First-principles data

compound, space group, case, theory, remark, W_sep(with Ta) − W_sep(pure) per Ta atom for rigid cleavage [eV], maximum traction under rigid separation [GPa], "change in peak cohesive stress (σ_max − σ_max,pure)/σ_max,pure [%]"
Mo, Im-3m, "cleavage through a sheet of Ta on Mo sites in the (100) plane, 2.52 Ta per nm² or 1 per 4 primitive cells of the plane, neutral cell, cut between atomic planes 1.58 Å apart", DFT (r2SCAN), not checked against measurements; may be of another magnetic state; r2SCAN probably overstates the clean faces' magnetism, 0.15, 43.4, 1.3